## decomposition of SiH$_{3}$CH$_{3}$* to CH$_{3}$* + SiH$_{3}$* on Cp-covered Ni/Si-terminated NiSi(111) at 1.9 Cp/nm², 1.54 nm² of surface per periodic cell
harmonic transition-state theory on rev-vdW-DF2 results
remark: this method missed its lab check on clean surfaces' barriers; only an estimate, as no saddle converged
log10 of the reverse rate constant in s⁻¹ at 300 °C, per site at unit coverages: -7.4
log10 of the reactive sticking probability at 300 °C, assuming no blocking by the layer: -9.5